ZnTe in F-43m, +2.4% biaxial strain in the (001) plane, other dimensions held by bond-order (force field) → energy relative to the unstrained cell 11.13 meV/atom, mean in-plane stress, positive in tension 2.493 GPa
YSc6N7 in C2/m, +1% biaxial strain in the (010) plane by PBE → energy relative to the unstrained cell 3.180 meV/atom, mean in-plane stress, positive in tension 4.200 GPa
ordered Mg0.5Zn0.5HfO3 in R3, +0.5% biaxial strain in the (11-20) plane by PBEsol → energy relative to the unstrained cell 0.432 meV/atom, mean in-plane stress, positive in tension 1.454 GPa
ordered Si0.5Sn0.5 in Imm2, +1.2% biaxial strain in the (001) plane by LDA → energy relative to the unstrained cell 2.605 meV/atom, mean in-plane stress, positive in tension 1.327 GPa
Hf2Ti3N5 in I4/mmm, +3.6% uniaxial strain along [001] by PET-OMat-S (machine-learned potential) → energy relative to the unstrained cell 16.42 meV/atom, uniaxial stress, positive in tension 12.76 GPa
zinc-blende mercury selenide in F-43m, -2.4% biaxial strain in the (111) plane by LDA → energy relative to the unstrained cell 8.945 meV/atom, mean in-plane stress, positive in tension -2.115 GPa
Ti6VC2N5 in R3m, +1.5% biaxial strain in the (0001) plane, other dimensions held by PET-OMat-S (machine-learned potential) → energy relative to the unstrained cell 8.124 meV/atom, mean in-plane stress, positive in tension 8.634 GPa
YScIn2N4 in R-3m, -1.5% uniaxial strain along [11-20] by r2SCAN → energy relative to the unstrained cell 2.674 meV/atom, uniaxial stress, positive in tension -4.560 GPa
GaScAl2O6 in R3, -0.8% biaxial strain in the (11-20) plane by MACE-MPA-0 (machine-learned potential) → energy relative to the unstrained cell 1.368 meV/atom, mean in-plane stress, positive in tension -2.833 GPa
ordered ZnSe0.2Te0.8 in Imm2, +0.75% biaxial strain in the (001) plane by PET-OMat-S+D3(BJ) (machine-learned potential) → energy relative to the unstrained cell 0.546 meV/atom, mean in-plane stress, positive in tension 0.422 GPa
aluminum arsenide, +4.5% shear strain between [001] and [110] by PET-OMat-S (machine-learned potential) → energy relative to the unstrained cell 7.561 meV/atom, shear stress 2.313 GPa
MoReS2Se2, sheet, -0.8% biaxial strain in its plane by PET-OMat-S (machine-learned potential) → energy relative to the unstrained cell 1.330 meV/atom, mean in-plane stress, positive in tension -0.916 N/m
rock-salt lanthanum arsenide in Fm-3m, +1.5% uniaxial strain along [110], other dimensions held by PBEsol → energy relative to the unstrained cell 2.351 meV/atom, uniaxial stress, positive in tension 1.793 GPa
elpasolite cesium silver indium chloride, +3% biaxial strain in the (001) plane by PBE → energy relative to the unstrained cell 3.209 meV/atom, mean in-plane stress, positive in tension 0.494 GPa
ordered AlP0.5As0.5 in R3m, +3% uniaxial strain along [0001], other dimensions held by PBEsol → energy relative to the unstrained cell 8.888 meV/atom, uniaxial stress, positive in tension 4.377 GPa
GeSi2 in P-3m1, +3.6% biaxial strain in the (0001) plane by PW91 → energy relative to the unstrained cell 30.59 meV/atom, mean in-plane stress, positive in tension 5.869 GPa
Fe3Co4Ni5 in P2/m, +1.5% shear strain between [001] and [010] by MACE-MPA-0 (machine-learned potential) → energy relative to the unstrained cell 1.040 meV/atom, shear stress 1.981 GPa
ferroelectric lithium niobate, -1.5% biaxial strain in the (11-20) plane by PBEsol → energy relative to the unstrained cell 4.144 meV/atom, mean in-plane stress, positive in tension -3.949 GPa
ordered In0.5Ga0.5P0.75As0.25 in R3m, +2% uniaxial strain along [0001] by GFN1-xTB (tight binding) → energy relative to the unstrained cell 3.183 meV/atom, uniaxial stress, positive in tension 2.107 GPa
ordered Cd0.4Hg0.2Zn0.4S in Cm, +1% uniaxial strain along [010] by Stillinger-Weber (force field) → energy relative to the unstrained cell 0.702 meV/atom, uniaxial stress, positive in tension 1.039 GPa
FePtPdNi in Pmm2, +3.6% biaxial strain in the (001) plane by EAM (force field) → energy relative to the unstrained cell 11.46 meV/atom, mean in-plane stress, positive in tension 3.232 GPa
Ti4CN3 in Cmmm, +1% biaxial strain in the (100) plane, other dimensions held by SevenNet-l3i5 (machine-learned potential) → energy relative to the unstrained cell 3.916 meV/atom, mean in-plane stress, positive in tension 6.315 GPa
CdZn4SSe4 in R3m, -1.5% uniaxial strain along [0001] by PET-OMAD-S (machine-learned potential) → energy relative to the unstrained cell 1.533 meV/atom, uniaxial stress, positive in tension -1.423 GPa
ordered Ga0.2Al0.8As in R3m, +1.2% biaxial strain in the (0001) plane by GFN1-xTB (tight binding) → energy relative to the unstrained cell 2.466 meV/atom, mean in-plane stress, positive in tension 1.456 GPa
Ca2SnSb in Amm2, +2.4% biaxial strain in the (010) plane by MACE-MPA-0 (machine-learned potential) → energy relative to the unstrained cell 7.292 meV/atom, mean in-plane stress, positive in tension 1.527 GPa
MgZn5O6 in Cm, -3% uniaxial strain along [100] by rigid-ion Morse (force field) → energy relative to the unstrained cell 3.020 meV/atom, uniaxial stress, positive in tension -2.569 GPa
ordered InP0.875As0.125 in R3, -3.6% uniaxial strain along [0001], other dimensions held by PBEsol → energy relative to the unstrained cell 11.96 meV/atom, uniaxial stress, positive in tension -4.340 GPa
ordered Sc0.5Al0.5N in P3m1, +1.5% biaxial strain in the (0001) plane by PBE → energy relative to the unstrained cell 3.562 meV/atom, mean in-plane stress, positive in tension 2.953 GPa
HgSiNP in P3m1, -0.75% uniaxial strain along [11-20] by PBE → energy relative to the unstrained cell 0.394 meV/atom, uniaxial stress, positive in tension -0.874 GPa
CuPt-ordered GaAs0.5Sb0.5 in R3m, -3% uniaxial strain along [1-100], other dimensions held by MACE-MPA-0 (machine-learned potential) → energy relative to the unstrained cell 7.108 meV/atom, uniaxial stress, positive in tension -2.889 GPa
InGaAsSb in Pmm2, +0.75% biaxial strain in the (001) plane by PBEsol → energy relative to the unstrained cell 0.615 meV/atom, mean in-plane stress, positive in tension 0.568 GPa
ordered W0.5Mo0.5 in Cmmm, +2% biaxial strain in the (010) plane by PET-OMat-S (machine-learned potential) → energy relative to the unstrained cell 17.37 meV/atom, mean in-plane stress, positive in tension 8.395 GPa